Q: What does r2SCAN+rVV10 give for amorphous Si43Se57 (remark: a learned potential made the glass; this method failed its lab check; its conductivities tend to be low)?
A: The Allen-Feldman thermal conductivity (100 K) is 0.138 W/(m K), the Allen-Feldman thermal conductivity (150 K) is 0.156 W/(m K), the Allen-Feldman thermal conductivity (200 K) is 0.167 W/(m K), the Allen-Feldman thermal conductivity (250 K) is 0.174 W/(m K), the Allen-Feldman thermal conductivity (400 K) is 0.184 W/(m K) and the Allen-Feldman thermal conductivity (500 K) is 0.187 W/(m K).